Simulation summary

Formula	Symmetry	Theory	Absorption cross section per particle volume (C_abs/V) for a small sphere immersed in water, 400 to 700 nm [μm²/μm³]	Absorption cross section per particle volume (C_abs/V) for a small sphere immersed in water, 700 to 1350 nm [μm²/μm³]
orthorhombic Ga2MnSc3	Cmmm	DFT (r2SCAN)	15	6.7
tetragonal In2HgF2	I4/mmm	DFT (r2SCAN)	6.5	0.38
cubic Mg23La6P	Fm-3m	DFT (r2SCAN)	19	3.8
YSc2MgRh4	R-3m	DFT (r2SCAN)	22	4.9
orthorhombic Au3Pd2Ca8	Cmmm	DFT (r2SCAN)	49	4.8
tetragonal IrYLa2Ca	P4/mmm	DFT (r2SCAN)	24	6.7
orthorhombic Al5Ag5Mg2	Pmmm	DFT (r2SCAN)	11	4.0
tetragonal PtIrTi2	P4/mmm	DFT (r2SCAN)	11	4.5
MAB phase Mo2AlB2	Cmmm	DFT (r2SCAN)	8.2	5.9
trigonal PbZn2As2	P-3m1	DFT (r2SCAN)	6.2	1.0
Ca4PdAg	P4/mcc	DFT (r2SCAN)	60	4.6
orthorhombic Al2Zn10Y	Fmmm	DFT (r2SCAN)	7.0	2.6
tetragonal CuNi4La2P3	P-4m2	DFT (r2SCAN)	17	6.8
cubic GaCuNiMn	F-43m	DFT (r2SCAN)	19	8.0
tetragonal AlIrSc2	P4/mmm	DFT (r2SCAN)	14	5.4
Ti3Ga	I4/mmm	DFT (r2SCAN)	13	4.4